Relaxed structures from a DFT study of Si on C's site near the interface of Al2O3 on 4H-SiC(0001)

They can include metastable forms and reference structures, such as a clean host or a free molecule. Learned potentials proposed many of the starting structures, and made any amorphous part.

A periodic cell (Al100C149H8O162Si151), relaxed in HSE06:
570
Lattice="10.6706 11.0892 0 -11.5242 11.0892 0 0.2194 0.2714 24.2736" pbc="T T T"
C -3.36 11.875 0.126
C 7.742 11.875 0.123
C -7.256 15.491 0.142
C -0.781 3.071 0.228
C -3.794 3.734 0.219
C -4.62 6.642 0.23
C 3.418 7.499 0.236
C 0.425 8.196 0.208
C -5.519 9.612 0.185
C 5.579 9.62 0.152
C 2.566 10.476 0.223
C -1.211 14.163 0.224
C -4.221 14.823 0.214
C 3.846 15.515 0.183
C -5.045 17.73 0.199
C 0.01 19.282 0.209
C -2.832 19.994 0.206
C 0.053 0.081 0.28
C -7.674 7.503 0.278
C -2.428 8.9 0.256
C -8.516 10.464 0.272
C -0.386 11.173 0.286
C -6.36 12.586 0.315
C 4.738 12.596 0.319
C 2.204 2.319 0.365
C 1.283 5.222 0.368
C -1.645 5.966 0.433
C 1.775 13.417 0.365
C 0.854 16.314 0.368
C -2.074 17.057 0.43
Si 4.722 6.15 0.705
Si 6.917 8.397 0.725
Si -2.499 2.509 0.797
Si -6.365 6.178 0.772
Si -4.211 8.387 0.796
Si 3.89 9.216 0.833
Si 8.999 10.67 0.845
Si -5.049 11.338 0.808
Si 6.049 11.341 0.801
Si -2.929 13.599 0.795
Si -5.928 14.338 0.836
Si 0.451 1.827 0.884
Si -3.374 5.435 0.909
Si 1.697 7.004 0.861
Si -7.184 9.196 0.906
Si -10.229 9.887 0.882
Si 0.86 9.892 0.873
Si -2.11 10.67 0.858
Si 0.02 12.921 0.883
Si 5.171 14.347 0.851
Si -3.805 16.528 0.901
Si 1.273 18.091 0.871
Si 2.629 4.036 0.993
Si -1.193 7.688 0.993
Si -8.043 12.146 0.983
Si 3.049 12.15 0.972
Si 2.198 15.133 1.002
Si -1.614 18.779 0.982
Si -0.398 4.728 1.058
Si -0.828 15.819 1.057
C 4.716 6.173 2.615
C 6.951 8.444 2.62
C -2.503 2.511 2.728
C -6.366 6.214 2.708
C -4.197 8.426 2.716
C 3.85 9.228 2.69
C 9.027 10.661 2.745
C -5.064 11.371 2.725
C 6.035 11.372 2.727
C -2.935 13.603 2.727
C -5.931 14.34 2.744
C 0.488 1.793 2.777
C 2.612 4.008 2.84
C -3.37 5.46 2.793
C 1.747 6.96 2.775
C -1.222 7.697 2.847
C -7.211 9.193 2.779
C -10.184 9.915 2.774
C 0.898 9.923 2.767
C -2.087 10.66 2.756
C -8.058 12.133 2.827
C 3.03 12.144 2.818
C 0.052 12.888 2.777
C 5.168 14.348 2.755
C 2.18 15.109 2.848
C -3.804 16.555 2.792
C 1.322 18.048 2.775
C -1.64 18.789 2.836
C -0.383 4.731 2.889
C -0.815 15.824 2.887
Si 5.184 7.939 3.061
Si -1.229 1.295 3.392
Si -2.106 4.224 3.435
Si -5.084 4.986 3.39
Si 3.043 5.742 3.404
Si -2.943 7.192 3.409
Si -5.916 7.936 3.36
Si -8.913 8.682 3.411
Si 2.175 8.694 3.398
Si -0.811 9.436 3.416
Si -3.79 10.15 3.378
Si 7.323 10.152 3.363
Si -6.76 10.898 3.414
Si 4.327 10.905 3.4
Si -9.773 11.636 3.418
Si 1.316 11.643 3.414
Si -1.666 12.385 3.394
Si -4.64 13.101 3.364
Si 6.459 13.106 3.367
Si -7.618 13.863 3.433
Si 3.475 13.874 3.432
Si -2.538 15.316 3.435
Si -5.52 16.068 3.375
Si 2.617 16.841 3.417
Si -3.361 18.291 3.396
Si -1.223 20.523 3.415
Si 0.906 3.498 3.46
Si 0.056 6.47 3.463
Si 0.474 14.594 3.462
Si -0.365 17.56 3.46
Si 5.172 7.943 5.245
C -1.216 1.309 5.293
C 0.894 3.487 5.335
C -2.094 4.237 5.319
C -5.077 4.99 5.288
C 2.992 5.678 5.307
C 0.051 6.465 5.338
C -2.944 7.199 5.3
C -5.921 7.939 5.27
C -8.906 8.681 5.305
C 2.109 8.706 5.301
C -0.834 9.439 5.304
C -3.799 10.146 5.278
C 7.364 10.205 5.274
C -6.775 10.893 5.301
C 4.294 10.973 5.296
C -9.767 11.635 5.307
C 1.317 11.648 5.306
C -1.663 12.384 5.295
C -4.639 13.081 5.274
C 6.452 13.115 5.275
C -7.629 13.846 5.318
C 3.463 13.89 5.316
C 0.48 14.595 5.337
C -2.521 15.325 5.32
C -5.493 16.002 5.284
C 2.623 16.831 5.309
C -0.342 17.548 5.336
C -3.292 18.279 5.297
C -1.215 20.524 5.305
Si 0.479 1.774 5.939
Si 2.59 3.97 5.941
Si -0.382 4.733 5.945
Si -3.371 5.478 5.924
Si -6.343 6.223 5.924
Si 1.757 6.958 5.945
Si -1.239 7.705 5.928
Si -4.222 8.429 5.918
Si -7.198 9.168 5.922
Si 0.857 9.929 5.933
Si -2.106 10.662 5.919
Si 9.044 10.687 5.92
Si -5.069 11.37 5.915
Si 6.03 11.39 5.911
Si -8.058 12.121 5.928
Si 3.02 12.179 5.926
Si 0.041 12.873 5.938
Si -2.951 13.602 5.927
Si 8.152 13.605 5.926
Si -5.906 14.303 5.922
Si 5.182 14.357 5.918
Si 2.186 15.111 5.939
Si -0.806 15.826 5.945
Si -3.798 16.567 5.924
Si 1.351 18.049 5.947
Si -1.611 18.785 5.93
Si 0.489 21.001 5.934
Si 4.691 5.991 6.02
Si 7.106 8.502 6.011
Si 3.72 9.341 6.018
C 0.483 1.773 7.823
C 2.614 3.991 7.832
C -0.378 4.734 7.827
C -3.36 5.484 7.805
C 1.759 6.95 7.83
C -1.233 7.707 7.805
C -4.225 8.432 7.806
C -7.205 9.171 7.818
C 0.898 9.913 7.822
C -2.098 10.661 7.805
C 9.018 10.662 7.811
C -5.079 11.377 7.801
C 6.019 11.384 7.799
C -8.059 12.127 7.812
C 3.029 12.144 7.815
C 0.049 12.869 7.823
C -2.956 13.607 7.817
C 8.147 13.605 7.815
C -5.914 14.345 7.815
C 5.186 14.357 7.806
C 2.188 15.098 7.824
C -0.807 15.827 7.828
C -3.79 16.576 7.807
C 4.326 17.312 7.814
C 1.34 18.039 7.831
C -1.647 18.798 7.812
C 0.488 20.992 7.819
C 4.738 6.181 7.885
C 6.914 8.448 7.875
C 3.856 9.207 7.887
Si -0.813 3 8.437
Si -1.657 5.987 8.443
Si -2.522 8.932 8.438
Si -0.385 11.138 8.44
Si -3.388 11.878 8.442
Si 7.717 11.877 8.442
Si -6.346 12.618 8.431
Si 4.747 12.631 8.425
Si -1.245 14.094 8.438
Si 3.902 15.586 8.439
Si -2.083 17.079 8.447
Si -0.793 22.222 8.441
Si 1.331 5.221 8.464
Si -4.635 6.707 8.454
Si 3.458 7.449 8.469
Si 0.472 8.181 8.454
Si -5.499 9.657 8.46
Si 5.598 9.669 8.472
Si -8.482 10.409 8.456
Si 2.586 10.438 8.496
Si -9.332 13.357 8.455
Si 1.76 13.375 8.452
Si -4.214 14.864 8.459
Si 6.888 14.866 8.454
Si -7.203 15.553 8.485
Si 0.903 16.317 8.462
Si -5.06 17.794 8.469
Si 3.044 18.537 8.457
Si 0.058 19.266 8.458
Si -2.916 20.029 8.482
C -0.826 2.986 10.315
C -1.639 6.004 10.314
C -4.629 6.703 10.337
C 0.483 8.168 10.348
C -2.526 8.94 10.315
C 8.589 8.944 10.347
C -0.376 11.122 10.321
C -3.411 11.873 10.337
C 7.692 11.871 10.339
C -6.347 12.636 10.302
C 4.748 12.643 10.298
C -1.258 14.079 10.316
C 3.904 15.579 10.332
C -2.067 17.095 10.319
C -0.792 22.207 10.323
C 1.33 5.205 10.371
C 3.454 7.445 10.365
C -5.512 9.651 10.364
C 5.585 9.657 10.376
C -8.485 10.424 10.36
C 2.595 10.442 10.39
C -9.326 13.366 10.364
C 1.768 13.378 10.361
C -4.204 14.889 10.376
C 6.899 14.889 10.368
C -7.199 15.562 10.368
C 0.901 16.298 10.367
C -5.058 17.793 10.353
C 3.032 18.532 10.352
C 0.062 19.253 10.351
Si 0.474 1.762 10.903
Si -0.41 4.727 10.94
Si -2.104 10.659 10.907
Si 9.004 10.662 10.918
Si 0.043 12.856 10.902
Si -2.972 13.594 10.9
Si 8.129 13.594 10.898
Si -5.899 14.348 10.934
Si 5.2 14.358 10.916
Si 2.201 15.099 10.947
Si -0.837 15.817 10.941
Si 4.341 17.309 10.941
Si 2.621 3.998 10.963
Si -3.309 5.545 11.032
Si 4.762 6.217 10.954
Si 1.75 6.922 10.974
Si -1.242 7.726 10.959
Si -4.222 8.42 10.995
Si 6.879 8.424 11.007
Si -7.219 9.164 10.959
Si 3.872 9.172 10.966
Si 0.896 9.887 10.964
Si -5.123 11.378 10.981
Si 5.975 11.386 10.984
Si -8.033 12.153 10.964
Si 3.059 12.169 10.972
Si -3.736 16.634 11.041
Si 1.33 18.011 10.969
Si -1.657 18.813 10.975
Si 0.484 20.971 10.956
H 0.494 1.72 12.378
H 4.731 6.194 12.445
H 0.068 12.809 12.376
H 4.313 17.281 12.432
O -0.524 4.661 12.521
O -2.026 10.739 12.54
O 9.08 10.746 12.549
O -0.948 15.749 12.523
O 2.773 4.014 12.643
O 1.83 6.877 12.636
O -1.353 7.902 12.612
O -4.186 8.284 12.592
O 6.916 8.286 12.604
O -7.347 9.255 12.61
O 3.749 9.264 12.618
O 0.872 9.682 12.607
O -5.351 11.422 12.608
O 5.745 11.439 12.613
O -7.887 12.248 12.64
O 3.212 12.268 12.648
O -3.09 13.533 12.562
O 8.011 13.537 12.56
O -5.904 14.277 12.604
O 5.198 14.292 12.588
O 2.365 15.117 12.627
O 1.413 17.964 12.631
O -1.765 18.984 12.628
O 0.462 20.774 12.599
O -3.096 5.714 12.66
O -3.517 16.8 12.669
Al -6.852 10.827 13.475
Al 4.239 10.838 13.477
Al -2.984 7.429 13.552
Al -7.499 13.997 13.563
Al 3.617 14.018 13.551
Al -3.402 18.52 13.558
Al -1.734 4.102 13.662
Al 2.006 8.49 13.68
Al -0.937 9.439 13.687
Al -1.964 12.135 13.749
Al -2.161 15.19 13.662
Al 1.587 19.581 13.673
Al -1.354 20.53 13.694
Al 9.142 12.138 13.755
Al -4.613 13.46 13.761
Al 6.486 13.46 13.752
Al 2.552 5.421 13.939
Al 2.128 16.515 13.93
O -0.767 2.62 14.138
O -1.197 13.705 14.133
O -0.633 11.117 14.416
O 10.481 11.123 14.415
O -3.35 3.778 14.586
O -2.4 8.905 14.614
O -8.377 10.143 14.597
O 2.713 10.141 14.604
O -3.569 12.121 14.603
O 7.534 12.124 14.603
O -6.381 13.047 14.643
O 4.725 13.067 14.64
O -3.777 14.866 14.592
O -2.822 20.002 14.617
O 3.935 4.397 14.733
O 2.871 7.085 14.729
O 3.513 15.494 14.726
O 2.45 18.176 14.724
O 0.475 8.785 14.784
O 0.054 19.87 14.778
Al -10.005 11.046 14.877
Al 1.076 11.036 14.881
O 1.582 12.747 14.9
O -9.498 12.762 14.887
O 1.267 4.549 14.964
O 0.844 15.634 14.956
Al 0.708 2.8 15.06
O -1.325 5.222 15.053
O -5.951 10.473 15.139
O 5.134 10.498 15.148
Al 0.275 13.884 15.06
O -1.748 16.306 15.055
O -3.464 6.821 15.237
O -3.882 17.914 15.24
Al -3.135 5.141 15.722
Al -3.556 16.233 15.723
Al -4.416 11.186 15.779
Al 6.683 11.195 15.78
Al 0.142 5.489 15.983
Al -0.278 16.575 15.978
Al -7.278 9.62 16.065
Al 3.811 9.626 16.072
Al -2.948 8.384 16.218
Al -6.784 12.467 16.247
Al 4.316 12.465 16.238
Al -3.371 19.48 16.22
Al -7.084 15.483 16.42
Al 4.017 15.482 16.414
Al 2.836 7.168 16.486
Al 2.414 18.255 16.481
O -0.138 2.396 16.639
O 0.971 6.895 16.622
Al 0.37 8.623 16.61
O -10.512 10.678 16.623
O 0.571 10.673 16.631
O -0.579 13.487 16.638
O 0.549 17.981 16.619
Al -0.05 19.709 16.604
O -6.569 8.011 16.825
O 4.524 8.015 16.82
O -8.787 8.885 16.845
O -5.3 15.468 16.761
O 5.803 15.468 16.759
O 2.306 8.888 16.86
O -3.732 10.017 16.895
O 7.364 10.022 16.889
O -5.125 12.473 16.895
O 5.972 12.477 16.896
O -7.628 11.123 17.026
O 3.463 11.13 17.035
O -7.475 13.864 17.139
O 3.622 13.864 17.129
O -1.397 8.457 17.156
O -1.818 19.551 17.153
O -2.208 5.072 17.318
O 3.249 5.539 17.267
O -2.635 16.169 17.32
O 2.827 16.626 17.261
Al 0.236 0.949 17.564
O 0.346 4.709 17.639
Al -0.204 12.041 17.562
O -0.079 15.796 17.634
O -3.808 7.45 17.713
Al -4.681 14.04 17.693
Al 6.421 14.041 17.695
O -4.237 18.547 17.709
Al -1.059 3.572 17.753
Al -1.492 14.668 17.752
Al -9.177 10.441 17.857
Al 1.91 10.452 17.863
O -3.001 13.726 18.088
O 8.103 13.722 18.089
Al -5.47 7.785 18.203
Al 5.624 7.787 18.2
Al 1.879 5.168 18.416
Al -2.459 6.481 18.36
O -9.679 12.186 18.381
O 1.406 12.198 18.376
Al 1.454 16.261 18.409
Al -2.881 17.585 18.358
O -1.45 11.236 18.542
O 9.653 11.231 18.532
O 0.575 9.061 18.624
Al -8.247 13.2 18.579
Al 2.846 13.204 18.568
O 0.159 20.154 18.616
Al -3.969 10.315 18.681
Al 7.122 10.318 18.675
O -5.548 9.483 18.889
O 5.539 9.492 18.876
Al -1.202 9.065 18.98
Al -1.621 20.177 18.977
O -0.466 2.618 19.234
O 2.374 3.554 19.203
O -0.904 13.72 19.237
O 1.947 14.647 19.199
O -8.397 9.989 19.347
O -1.284 7.239 19.426
O 2.675 10.019 19.366
Al -2.383 12.558 19.397
Al 8.721 12.551 19.396
O -5.363 14.551 19.361
O 5.735 14.553 19.361
O -1.703 18.34 19.423
O -5.738 6.462 19.516
O 5.359 6.46 19.508
O -4.157 11.904 19.548
O 6.944 11.904 19.547
O -6.922 12.273 19.476
O 4.168 12.284 19.479
O -2.905 9.308 19.617
O 8.186 9.305 19.602
O 1.688 6.432 19.686
Al -6.788 10.466 19.674
Al 4.299 10.473 19.663
O 1.27 17.521 19.681
O -2.968 5.514 19.765
Al 1.778 8.412 19.828
O -3.392 16.617 19.762
Al 1.354 19.508 19.836
Al -4.625 5.119 19.948
Al -5.047 16.21 19.937
Al 1.009 2.837 20.116
Al 0.577 13.934 20.108
Al -5.609 13.138 20.452
Al 5.485 13.143 20.454
O -7.723 8.122 20.616
O 3.394 8.136 20.569
Al -1.677 6.288 20.927
Al -2.093 17.386 20.921
O -1.31 20.808 20.916
O -0.889 9.703 20.968
O -10.008 12.454 21.039
O 1.073 12.467 21.044
Al -6.67 6.888 21.062
Al 4.419 6.891 21.053
O 0.675 4.175 21.198
O -1.92 12.252 21.2
O 9.188 12.253 21.202
O 0.252 15.269 21.196
Al 1.496 5.808 21.429
Al -2.581 9.189 21.416
Al 8.535 9.196 21.393
O -6.587 10.318 21.438
O 4.515 10.327 21.426
Al 1.082 16.896 21.425
O 1.368 9.047 21.516
Al -0.385 11.362 21.496
Al 10.725 11.355 21.493
O 0.941 20.178 21.523
O 3.415 5.469 21.597
O -7.117 13.631 21.601
O 3.987 13.651 21.607
O 2.995 16.559 21.609
O -0.088 6.83 21.74
O -2.822 7.4 21.714
O -0.496 17.93 21.731
O -3.232 18.502 21.714
O -4.654 5.146 21.785
O 5.728 7.873 21.843
O -4.327 13.429 21.792
O 6.771 13.427 21.792
O -5.072 16.236 21.772
O -5.373 7.871 21.861
O -1.857 4.691 22.02
Al -8.069 9.322 22.045
Al 3.025 9.333 22.011
O -3.834 10.358 21.973
O 7.281 10.356 21.962
O -2.28 15.79 22.015
Al -8.551 12.517 22.132
Al 2.544 12.548 22.115
Al -3.274 12.032 22.383
Al 7.83 12.033 22.379
Al -3.445 3.954 22.525
Al -0.013 8.516 22.529
Al -5.348 9.59 22.493
Al 5.759 9.595 22.464
Al -3.87 15.048 22.52
Al -4.633 17.873 22.549
Al -0.414 19.598 22.536
Al -4.214 6.782 22.575
Al -7.6 15.137 22.601
Al 3.514 15.155 22.625
Al -0.263 4.214 22.742
Al -0.687 15.308 22.739
O -8.335 10.952 23.046
O 2.725 10.972 23.001
O -7.568 8.05 23.142
O 3.513 8.044 23.098
O -1.742 9.137 23.132
O -0.065 11.446 23.147
O -11.117 11.461 23.142
O -2.118 20.256 23.095
O 2.596 2.801 23.183
O 1.225 5.258 23.229
O 2.176 13.911 23.185
O 0.796 16.354 23.229
H -6.168 12.849 23.495
H 4.936 12.864 23.499
H -1.373 6.285 23.619
H -1.806 17.371 23.615
